{"compound": "Ag3Cu3Sn2", "space_group": "Pm", "system": "(001) biaxial strain, ε = +1.5%", "method": "DFT (PBEsol)", "lattice parameter along the a axis [angstrom]": 5.147, "b-axis length [angstrom]": 4.587, "c [angstrom]": 5.544, "ρ [g cm⁻³]": 9.543, "average nearest-neighbor distance ⟨dNN⟩ [angstrom]": 2.729, "shortest Sn–neighbor distance in the first coordination shell [angstrom]": 2.717}
{"compound": "Al2CoIr", "space_group": "Fm-3m", "method": "DFT (PBEsol)", "cell volume per atom [Å3/atom]": 12.5}
{"compound": "cubic perovskite potassium manganese fluoride", "measured": "a = 4.182 Å (cubic, single crystal, 192.4 K, X-ray Bond technique), density = 3.42 g/cm³ (perovskite)", "method": "DFT (PBE)", "lattice parameter along the a axis [angstrom]": 4.234, "ρ [g cm⁻³]": 3.303, "average nearest-neighbor distance ⟨dNN⟩ [angstrom]": 2.293}
{"compound": "Ba2OPbSr", "space_group": "P4/mmm", "method": "PET-MAD-S 1.6 (machine-learned potential)", "lowest zone-center optical phonon frequency (negative if imaginary) [cm⁻¹]": 53.82}
{"compound": "bixbyite yttrium oxide", "system": "at 12 gigapascals", "measured": "Y2O3 (Ia-3) at ambient pressure: band gap = 5.6 eV (approximate)", "method": "DFT (PBE)", "theoretical Eg^dir [eV]": 4.580}
{"compound": "fcc platinum", "system": "+1.6% biaxial (001) strain at constant perpendicular cell length", "method": "GFN1-xTB (tight binding)", "total energy per atom referenced to zero strain [meV per atom]": 11.12, "direction-averaged in-plane stress σip (positive for tension) [GPa]": 5.718}
{"compound": "RuRh4Al5", "space_group": "P4/m", "method": "DFT (PBEsol)", "theoretical VBM–CBM gap [eV]": 0.00}
{"compound": "indium monotelluride (InTe)", "space_group": "P-6m2", "method": "SevenNet-l3i5+D3(BJ) (machine-learned potential)", "remark": "without LO-TO splitting", "maximum zone-center phonon frequency (no LO-TO splitting) [cm⁻¹]": 191}